Computed values

Compound	Space group	Case	Theory	Remark	²³Na A-tensor eigenvalue with the smallest absolute value [MHz]	A(²³Na) principal component of intermediate magnitude [MHz]	Largest-magnitude principal value of the ²³Na hyperfine tensor [MHz]
periclase (MgO)	-	missing magnesium atom complexed with a substitutional sodium impurity at the magnesium site, charge +1, spin 2, about C2v symmetry, nucleus: Na with 6 O at 2.21 to 2.25 Å, part of the defect, 2.25 Å from the atom with the most spin	HSE06	the isotropic part lacks core polarization	-1.20	-1.79	-2.62
tetragonal SrTiO3	No. 140	substitutional scandium impurity at the titanium site complexed with a substitutional sodium impurity at the strontium site, charge -1, spin 1/2, about C1 symmetry, nucleus: Na with 9 O at 2.52 to 2.89 Å, part of the defect, 2.74 Å from the atom with the most spin	HSE06	this charge is never the stable one; some of the distortion may be the host's own; the isotropic part lacks core polarization	-3.09	-5.16	-5.32